Calculated properties

Compound & Symmetry & Case & Functional & Remark & Result \\
\hline
N$_{2}$ on the Al/Ir-terminated (110) surface of IrAl & - & - & detailed balance with unit sticking on rev-vdW-DF2 & this method missed its lab check on binding energies & log10 of the thermal desorption rate constant k$_{des}$ in s⁻¹ at 200 °C 9.8; log10 of the thermal desorption rate constant k$_{des}$ in s⁻¹ at 300 °C 10.7; log10 of the thermal desorption rate constant k$_{des}$ in s⁻¹ at 400 °C 11.4 \\
zinc blende ZnO doped with 8.33% Cd on the cation sites & - & stress-free, Zn$_{44}$Cd$_{4}$O$_{48}$ SQS supercell, one configuration & r²SCAN & not checked against measurements & cell length a 4.593 Å \\
Cl in place of one Ni atom 4.0 Å below the Ni/Si-terminated NiSi(111) surface & - & axes b < a < c, Cl relaxes off the site & rev-vdW-DF2 & this method missed its lab check on pure metals; metastable, as a structure with a displaced host atom lies over 1 eV lower & formation energy of substitutional Cl on the Ni site, with μ_Cl from gas-phase HCl − ½ H$_{2}$ and μ_Ni from ferromagnetic bulk Ni 4.81 eV \\
gas-phase dissociative electron attachment e⁻ + Ge(SiMe3)Cl3 → GeCl3⁻ + SiMe3 & - & - & r2SCAN-D4//ωB97X-D3(BJ) & not checked against measurements & thermochemical reaction threshold ΔE(0 K) -0.53 eV \\
dissociation of adsorbed Al(CH$_{3}$)$_{3}$I into adsorbed Al(CH$_{3}$)$_{3}$ and I on Cu(111) & - & - & harmonic transition-state theory on RPBE//rev-vdW-DF2 & only an estimate, as no saddle converged & log10(k$_{rev}$/s⁻¹) at 300 °C, per site at unit coverages 12.5 \\
C & #227 & interstitial Cl atom (Cl$_{\mathrm{i}}$), 1E20 defects/cc, defect charge -1, free-carrier scattering off & r2SCAN + T-matrix and Boltzmann transport & this method missed its lab check on dopants that give free carriers & mean phonon scattering rate at 4 THz due solely to defect-induced IFC changes 0.15 ns⁻¹; mean phonon scattering rate at 6 THz due solely to defect-induced IFC changes 0.81 ns⁻¹; mean phonon scattering rate at 8 THz due solely to defect-induced IFC changes 2.9 ns⁻¹; mean phonon scattering rate at 12 THz due solely to defect-induced IFC changes 89 ns⁻¹; mean phonon scattering rate at 16 THz due solely to defect-induced IFC changes 110 ns⁻¹; mean phonon scattering rate at 24 THz due solely to defect-induced IFC changes 160 ns⁻¹ \\
β-phase Si$_{3}$N$_{4}$ (0001) surface with areal densities of 6.0 NH$_{2}$/nm² and 6.0 NH/nm² & - & band of the twist of NH2 bonded to two Si (one mode per cell) at the reacting site after the step N-MoCl4* + NH3 → N-MoCl3(NH2)* + HCl (earlier: MoCl5 binds at N-H and loses Cl as HCl; one surface proton had also moved), cell area 1.5 nm² & r2SCAN+rVV10 & not checked against measurements; the product may have lower forms & IR intensity per cell with the field normal to the surface 6.5 km/mol \\
D513 Ni2Al3(11-20) under a thin melt-quenched TiN layer & - & areal atomic density of layer 44 nm⁻², 2 samples averaged, 135 Å² periodic surface cell & r²SCAN & not checked against measurements; a learned potential made the layer; so thin a layer can crystallize, which makes the result depend on the cell & fraction of reflected electrons with conserved in-plane wavevector 0.39; interband reflection fraction for electrons 0.60 \\
clean AlAs(001)-c(4×4)β & - & reaction 2 As (top layer) → As2(g) + a dimer vacancy (desorption of a group V dimer) at the two atoms of one dimer (bare As and bare As), the dimer is the middle one of its block, 1.28 nm² cell & RPBE//r2SCAN+rVV10 & not checked against measurements; for the first to leave a perfect terrace & reaction energy ΔE$_{r}$ to the isolated products 3.46 eV \\
amorphous InGaZnO_x (In/Ga/Zn molar ratio 2/1/1) & - & O atom (bonded to 1 In and 2 Ga at 1.87 to 2.12 Å), defect-free quenched configuration #2 & HSE06 on r2SCAN geometries & such values missed their lab check; a learned potential made the glass & ¹⁷O quadrupole coupling C_Q (eQV_zz/h) 5.27 MHz \\
gaseous LaCl3(AsH3) & - & name: (arsine)trichlorolanthanum & ωB97M-V//ωB97X-D3(BJ) & - & energy of the optimised cation relative to the vertically ionised molecule -1.61 eV; anion energy change on optimisation from the neutral molecule's geometry -0.51 eV \\
an isolated pair of neutral Os and Au atoms & - & lowest electronic state found, relative to the separate atoms & scalar-relativistic Hartree-Fock & not checked against measurements & interaction potential at an internuclear distance of 1 Å 326.4 eV; interaction potential at an internuclear distance of 1.1 Å 203.1 eV \\
O atom elimination from AsO$_{2}$I upon gas-phase electron capture to leave the AsOI⁻ anion & - & - & B2GP-PLYP-D3(BJ)//ωB97X-D3(BJ) & not checked against measurements & thermochemical reaction threshold ΔE(0 K) 1.05 eV \\
Sn$_{3}$Sr$_{5}$ & #140 & r2SCAN-optimized geometry & r2SCAN with spin–orbit coupling + Boltzmann transport with a constant mean free path & the same calculation in r2SCAN missed its lab check; the structure isn't fully relaxed; its Fermi surface is small, so slight doping could change this greatly & apparent Hall density at T = 295 K based on the magnitude of the average R$_{H}$ 0.0755 ×10²² cm⁻³; μ$_{Hall}$/ℓ (T = 295 K, MFP ℓ in nm) 2.85 cm²/Vs \\
Pt$_{2}$Ta & #63 & structure relaxed with r2SCAN, axes chosen so that a > b > c & r2SCAN with spin–orbit coupling & - & average Fermi velocity 5.73 ×10⁵ m/s \\
clean Ru(0001) & - & reaction Ru(EtCp)2 → C14H17Ru* + H* (by C-H scission; Ru(EtCp)2 = bis(ethylcyclopentadienyl)ruthenium) at a full inhibitor layer of iodoethane (bound by EtI → C2H4* + I* + ½ H2; 2.5 per nm²), less one molecule per cell,, 1.57 nm² supercell, gas pressure 10 Pa & transition-state theory on rev-vdW-DF2//r2SCAN+rVV10 & not checked against measurements; assumes that the H is carried off; with estimated vibrations & log10 of the net rate per site in s⁻¹ at 150 °C, for this reaction in the absence of competing ones 4.2; log10 of the net rate per site in s⁻¹ at 250 °C, for this reaction in the absence of competing ones 4.1; log10 of the net rate per site in s⁻¹ at 350 °C, for this reaction in the absence of competing ones 4.1 \\